Calculated properties

Sn2Nb2O7 (C2/m); DFT (r2SCAN); hole effective mass mh* harmonically averaged over directions 0.731 m0
LaBiO3 (P-3m1); DFT (r2SCAN); hole effective mass mh* harmonically averaged over directions 1.866 m0
Ca3YNP2 (Immm), +1.5% uniaxial strain along [001], other dimensions held; DFT (r2SCAN); hole effective mass mh* harmonically averaged over directions 0.311 m0; energy difference ΔE with respect to the unstrained lattice 2.055 meV atom⁻¹; uniaxial stress σ (positive in tension) 2.075 GPa
K2CaTiSe4 (P1); DFT (PBEsol); hole effective mass mh* harmonically averaged over directions 0.609 m0; energy relative to the P2/m ordering -17.32 meV atom⁻¹
Rb2InGaAs2O (Cm), P = 3 GPa; r2SCAN-L (remark: doubtful); hole effective mass mh* harmonically averaged over directions 0.443 m0
TeS3O8 (C2); SCAN+rVV10; hole effective mass mh* harmonically averaged over directions 3.481 m0
baddeleyite-type TaNO; DFT (r2SCAN) (remark: doubtful); hole effective mass mh* harmonically averaged over directions 1.235 m0
LaPS (Pnma), under uniaxial strain of -1.5% in the [100] direction; DFT (PBEsol) (remark: doubtful: the gap is so narrow that the bands may be inverted); hole effective mass mh* harmonically averaged over directions 2.232 m0
C7H6N4Se (P-1); rVV10; hole effective mass mh* harmonically averaged over directions 2.272 m0
C14H12N2O4 (P-1); DFT (r2SCAN) (remark: doubtful); hole effective mass mh* harmonically averaged over directions 3.736 m0
Lu3In3Se2S4 (P1); DFT (PBEsol); hole effective mass mh* harmonically averaged over directions 0.336 m0; Hill shear modulus 19.23 GPa; VRH Young's modulus 48.17 GPa; ν (Hill average) 0.253; longitudinal acoustic velocity (polycrystalline average) 2.988 km s⁻¹
ZnGaNO (Pca2_1), under uniaxial strain of +1.5% in the [100] direction; DFT (r2SCAN); hole effective mass mh* harmonically averaged over directions 0.478 m0; energy difference ΔE with respect to the unstrained lattice 1.747 meV atom⁻¹; uniaxial stress σ (positive in tension) 3.200 GPa
SrBa2Te3 (P-3m1), on the lattice of SrPb2Te3; optB88-vdW; hole effective mass mh* harmonically averaged over directions 0.322 m0
SrSnO3 (Imma), +3.6% uniaxial strain along [010]; DFT (r2SCAN) (remark: doubtful); hole effective mass mh* harmonically averaged over directions 1.670 m0
Cs2SrF4 (I4/mmm); DFT (PBEsol) (remark: doubtful); hole effective mass mh* harmonically averaged over directions 3.643 m0
ordered Si0.5Ge0.5 (P-6m2), +1.5% biaxial (10-10) strain at constant perpendicular cell length; DFT (PBEsol) (remark: doubtful: the gap is so narrow that the bands may be inverted); hole effective mass mh* harmonically averaged over directions 0.152 m0
Ba4GaTaO8 (Cmmm); DFT (r2SCAN) (remark: doubtful); hole effective mass mh* harmonically averaged over directions 1.442 m0
ZrMo2O8 (P-3m1), under uniaxial strain of +2% in the [11-20] direction; rev-vdW-DF2 (remark: doubtful: the cells may differ in a second way, such as a distortion that only some of them made, so their differences needn't come from the stated change); hole effective mass mh* harmonically averaged over directions 2.357 m0; uniaxial stress σ (positive in tension) 0.081 GPa
In2ZrCl6 (P-31m); DFT (r2SCAN); hole effective mass mh* harmonically averaged over directions 0.620 m0
CCl3F3Si (C2/m), +2.4% uniaxial strain along [100], other dimensions held; rVV10; hole effective mass mh* harmonically averaged over directions 2.492 m0; energy difference ΔE with respect to the unstrained lattice 0.664 meV atom⁻¹; uniaxial stress σ (positive in tension) 0.421 GPa
FeN3O3Br (P6_3mc), P = 1 GPa; r2SCAN+rVV10 (remark: doubtful); hole effective mass mh* harmonically averaged over directions 2.830 m0
Bi2Si3O9 (P6_3/m), P = 4 GPa; DFT (PBEsol); hole effective mass mh* harmonically averaged over directions 1.476 m0
Ag3AsO3 (R3c), +1.5% biaxial (0001) strain at constant perpendicular cell length; DFT (LDA); hole effective mass mh* harmonically averaged over directions 1.240 m0; energy difference ΔE with respect to the unstrained lattice 4.059 meV atom⁻¹; mean in-plane stress σ∥ (positive = tensile) 3.026 GPa
HfSiO4 (Cmmm), same cell size and shape as TiSiO4; AM05; hole effective mass mh* harmonically averaged over directions 1.582 m0
In3GaAl6As6Sb4 (C2), under uniaxial strain of -1% in the [100] direction; DFT (PBEsol); hole effective mass mh* harmonically averaged over directions 0.121 m0; energy difference ΔE with respect to the unstrained lattice 0.484 meV atom⁻¹; uniaxial stress σ (positive in tension) -0.555 GPa
CsBe4As3 (P4/mmm), under uniaxial strain of -3% in the [001] direction; DFT (PBEsol); hole effective mass mh* harmonically averaged over directions 0.238 m0; energy difference ΔE with respect to the unstrained lattice 3.633 meV atom⁻¹; uniaxial stress σ (positive in tension) -2.092 GPa
GdSH (P-6m2); SCAN+rVV10; hole effective mass mh* harmonically averaged over directions 0.186 m0; maximum local spin moment 6.861 μ_B
Sn2Cd3Se3Te2 (R3m); DFT (PBEsol); hole effective mass mh* harmonically averaged over directions 0.461 m0
Ag3ClI2 (Imm2); SCAN+rVV10; hole effective mass mh* harmonically averaged over directions 0.697 m0
alpha-B (R-3m), +0.8% biaxial strain in the (11-20) plane; DFT (LDA); hole effective mass mh* harmonically averaged over directions 0.300 m0; vs lab value: unstrained B (β-rhombohedral, R-3m): hole mass 1.8 m_e
Ag2MnSO6 (R3); LAK (remark: doubtful); hole effective mass mh* harmonically averaged over directions 3.261 m0
C8H4As2 (P2_1/c); DFT (LDA); hole effective mass mh* harmonically averaged over directions 1.703 m0